{"compound": "BiCaLaO6Sr(010)", "space_group": "Pc", "system": "outermost layer O, subsurface O and SrO", "method": "DFT-r2SCAN", "surface relaxation Δz of the outer O atoms (relative to the slab center, outward positive) [Å]": -0.41}
{"compound": "Se2SmTl(10-110)", "space_group": "R-3m", "system": "outermost layer Se, subsurface TlSm", "method": "r2SCAN+rVV10", "surface relaxation Δz of the outer Se atoms (relative to the slab center, outward positive) [Å]": -0.08}
{"compound": "triclinic CuO4W(100)", "system": "outermost layer a half-occupied layer of Cu, subsurface 2 O, 2 O, W, W, 2 O, 2 O and 2 Cu", "method": "DFT-r2SCAN", "surface relaxation Δz of the outer Cu atoms (relative to the slab center, outward positive) [Å]": -0.87}
{"compound": "GeHgSe4Sr(110)", "space_group": "Ama2", "system": "outermost layer 2 Se, subsurface 2 Se and Hg", "method": "r2SCAN+rVV10", "surface relaxation Δz of the outer Se atoms (relative to the slab center, outward positive) [Å]": 0.10}
{"compound": "B2 GaNi(111)", "space_group": "Pm-3m", "system": "outermost layer a half-occupied layer of Ga, subsurface Ni", "method": "DFT-r2SCAN", "surface relaxation Δz of the outer Ga atoms (relative to the slab center, outward positive) [Å]": -0.12}
{"compound": "Mn2HfWO8", "space_group": "Cmmm", "system": "(010) surface, ending in 2 O over Mn2HfWO4", "method": "r2SCAN+U", "surface relaxation Δz of the outer O atoms (relative to the slab center, outward positive) [Å]": -0.03}
{"compound": "Ag2SiTe3", "space_group": "P21/c", "system": "(001) surface, ending in Ag over Te", "method": "r2SCAN+rVV10", "surface relaxation Δz of the outer Ag atoms (relative to the slab center, outward positive) [Å]": -0.97}
{"compound": "CrB-type BNb(010)", "space_group": "Cmcm", "system": "outermost layer Nb, subsurface B", "method": "DFT-r2SCAN", "surface relaxation Δz of the outer Nb atoms (relative to the slab center, outward positive) [Å]": -0.02}
{"compound": "MoNb4Sb4(100)", "space_group": "I4/m", "system": "outermost layer Sb, subsurface Nb", "method": "DFT-r2SCAN", "surface relaxation Δz of the outer Sb atoms (relative to the slab center, outward positive) [Å]": 0.42}
{"compound": "β-O7P2Sn2(010)", "system": "outermost layer a half-occupied layer of O, subsurface Sn", "method": "DFT-r2SCAN", "surface relaxation Δz of the outer O atoms (relative to the slab center, outward positive) [Å]": -0.20}
{"compound": "HfMnSi(001)", "space_group": "Pnma", "system": "outermost layer Hf, subsurface Si", "method": "DFT-r2SCAN", "surface relaxation Δz of the outer Hf atoms (relative to the slab center, outward positive) [Å]": -0.15}
{"compound": "Cl2Nd2O7Ta2(100)", "space_group": "C2/m", "system": "outermost layer Cl (out of OCl), subsurface Nd, O (out of OCl) and O", "method": "DFT-r2SCAN", "surface relaxation Δz of the outer Cl atoms (relative to the slab center, outward positive) [Å]": -0.14}
{"compound": "Ba2Bi2SSc2(001)", "space_group": "I4/mmm", "system": "outermost layer Ba, subsurface Bi", "method": "r2SCAN+rVV10", "surface relaxation Δz of the outer Ba atoms (relative to the slab center, outward positive) [Å]": 0.00}
{"compound": "vacancy-ordered double perovskite Cl6Cs2Te(111)", "system": "outermost layer CsCl3, subsurface Te", "method": "r2SCAN+rVV10", "surface relaxation Δz of the outer Cl atoms (relative to the slab center, outward positive) [Å]": 0.01, "surface relaxation Δz of the outer Cs atoms (relative to the slab center, outward positive) [Å]": -0.12}
{"compound": "AlB2-type B2Sc(10-10)", "system": "outermost layer a half-occupied layer of Sc, subsurface B", "method": "DFT-r2SCAN", "surface relaxation Δz of the outer Sc atoms (relative to the slab center, outward positive) [Å]": -0.04}
{"compound": "Fe2Se4V(20-1)", "space_group": "C2/m", "system": "outermost layer Se, subsurface Se and Fe", "method": "DFT-r2SCAN", "surface relaxation Δz of the outer Se atoms (relative to the slab center, outward positive) [Å]": 0.01}
{"compound": "wurtzite GaSb(10-10)", "system": "outermost layer GaSb, subsurface GaSb", "method": "r2SCAN+rVV10", "surface relaxation Δz of the outer Ga atoms (relative to the slab center, outward positive) [Å]": -0.57, "surface relaxation Δz of the outer Sb atoms (relative to the slab center, outward positive) [Å]": 0.28}
{"compound": "ZrMnP", "space_group": "Pnma", "system": "(210) surface, ending in P over Zr", "method": "DFT-r2SCAN", "surface relaxation Δz of the outer P atoms (relative to the slab center, outward positive) [Å]": 0.04}
{"compound": "alpha-IrV(110)", "space_group": "Cmmm", "system": "outermost layer V, subsurface Ir", "method": "DFT-r2SCAN", "surface relaxation Δz of the outer V atoms (relative to the slab center, outward positive) [Å]": -0.07}
{"compound": "CaCo2F6(10-11)", "space_group": "P-31m", "system": "outermost layer F, subsurface F and Co", "method": "r2SCAN+U", "surface relaxation Δz of the outer F atoms (relative to the slab center, outward positive) [Å]": -0.04}
{"compound": "Ca3WO6", "space_group": "P21/c", "system": "(10-1) surface, ending in O over O, O and Ca", "method": "DFT-r2SCAN", "surface relaxation Δz of the outer O atoms (relative to the slab center, outward positive) [Å]": -0.27}
{"compound": "As2BK3(11-1)", "space_group": "C2/c", "system": "outermost layer K, subsurface As", "method": "r2SCAN+rVV10", "surface relaxation Δz of the outer K atoms (relative to the slab center, outward positive) [Å]": -0.30}
{"compound": "BeHgTe2(101)", "space_group": "I-42d", "system": "outermost layer a half-occupied layer of Te, subsurface Hg", "method": "r2SCAN+rVV10", "surface relaxation Δz of the outer Te atoms (relative to the slab center, outward positive) [Å]": 0.02}
{"compound": "PPd5Sn(100)", "space_group": "P4/mmm", "system": "outermost layer a half-occupied layer of Pd2Sn, subsurface Pd3P", "method": "DFT-r2SCAN", "surface relaxation Δz of the outer Pd atoms (relative to the slab center, outward positive) [Å]": -0.19, "surface relaxation Δz of the outer Sn atoms (relative to the slab center, outward positive) [Å]": -0.10}
{"compound": "TiNb3O6", "space_group": "R-3", "system": "(10-11) surface, ending in O over O and Nb", "method": "r2SCAN+U", "surface relaxation Δz of the outer O atoms (relative to the slab center, outward positive) [Å]": -0.06}
{"compound": "F10NbSb(001)", "space_group": "P-1", "system": "outermost layer F, subsurface F", "method": "r2SCAN+rVV10", "surface relaxation Δz of the outer F atoms (relative to the slab center, outward positive) [Å]": -0.05}
{"compound": "CoNi2Sc8(010)", "space_group": "C2/m", "system": "outermost layer CoNi2Sc8, subsurface CoNi2Sc8", "method": "DFT-r2SCAN", "surface relaxation Δz of the outer Co atoms (relative to the slab center, outward positive) [Å]": -0.49, "surface relaxation Δz of the outer Ni atoms (relative to the slab center, outward positive) [Å]": -0.43}
{"compound": "Hf5TiN6", "space_group": "C2/m", "system": "(001) surface, ending in half a plane of Hf2Ti over 3 N", "method": "DFT-r2SCAN", "surface relaxation Δz of the outer Hf atoms (relative to the slab center, outward positive) [Å]": -0.16, "surface relaxation Δz of the outer Ti atoms (relative to the slab center, outward positive) [Å]": -0.39}
{"compound": "Ge3SiTi2(110)", "space_group": "C2221", "system": "outermost layer a half-occupied layer of Ge, subsurface a half-occupied layer of Ge and 2 Ti", "method": "DFT-r2SCAN", "surface relaxation Δz of the outer Ge atoms (relative to the slab center, outward positive) [Å]": -0.38}
{"compound": "As3Sr2Zn2(111)", "space_group": "C2/m", "system": "outermost layer Sr, subsurface Zn", "method": "DFT-r2SCAN", "surface relaxation Δz of the outer Sr atoms (relative to the slab center, outward positive) [Å]": -0.32}
{"compound": "Hg3MgS4(110)", "space_group": "P-43m", "system": "outermost layer a half-occupied layer of Hg2S2, subsurface MgHgS2", "method": "r2SCAN+rVV10", "surface relaxation Δz of the outer S atoms (relative to the slab center, outward positive) [Å]": 0.26, "surface relaxation Δz of the outer Hg atoms (relative to the slab center, outward positive) [Å]": -0.71}
{"compound": "O3W(10-11)", "space_group": "R-3c", "system": "outermost layer a half-occupied layer of O, subsurface O and W", "method": "DFT-r2SCAN", "surface relaxation Δz of the outer O atoms (relative to the slab center, outward positive) [Å]": 0.51}